## non-crystalline InGaZnO4, O atom (bonded to 2 Ga and 2 Zn; 3.35 Å from the defect) at an O vacancy holding one H (charge -1; as H on metal; the missing O was bonded to 1 In and 3 Zn; nearest metals In at 1.4 Å, Zn at 2.2 Å, Zn at 2.4 Å, Zn at 3.0 Å and In at 3.2 Å)
r2SCAN meta-GGA results
remark: such values missed their lab check; a learned potential made the glass; metals trap two of the electrons, and in HSE06 such forms are almost never as stable as charge +1; includes a lasting rearrangement of the glass; the sign means little, as η is near 1
¹⁷O quadrupole coupling C_Q (eQV_zz/h): 4.31 MHz
quadrupolar asymmetry: 1